First-principles data

1. (010)-oriented orthorhombic Al$_3$As$_5$BGa surface in Imm2, No. 44, slab thickness = 7.7 Å: r2SCAN specific surface energy 0.77 J/m²
2. chalcopyrite As$_2$SnZn, cobalt atom occupying a zinc lattice site, substituted fraction x = 1/10: PBEsol (remark: doubtful) substitution energy E$_{sub}$ 1.07 eV
3. ScBi4SbTe9 in Cm, sheet, 2 layers: LDA (remark: doubtful) electron affinity (EA) 4.74 eV
4. tetragonal Co$_2$Ti$_2$Y in I4/mmm, No. 139, iron atom occupying a cobalt lattice site, substituted fraction x = 1/10: PBEsol substitution energy E$_{sub}$ 0.40 eV
5. rhombohedral AgCl$_6$InLi$_2$ in R3, No. 146, neutral lithium-site vacancy (site 1 of 2), 30-site supercell: r2SCAN mean radial displacement of the defect's first coordination shell (positive outward) 0.090 Å, maximum atomic displacement in the host lattice 2.132 Å
6. TiNi5As in P4/mmm, neutral As-on-Ni antisite (10-fold site), 28-atom cell: r2SCAN mean radial displacement of the defect's first coordination shell (positive outward) 0.047 Å, maximum atomic displacement in the host lattice 0.159 Å
7. (110)-oriented tetragonal AlFeO$_4$ surface in I4$_1$md, No. 109, slab thickness = 8.7 Å: HSEsol (remark: not the ground state) largest local magnetic moment (spin contribution) 2.643 Bohr magnetons
8. orthorhombic AuGaSnZr in Pmmm, No. 47, zinc atom occupying a gallium lattice site, substituted fraction x = 1/8: r2SCAN D(E) averaged from about 0.4 eV below to about 0.4 eV above E$_F$ 0.392 states/eV per atom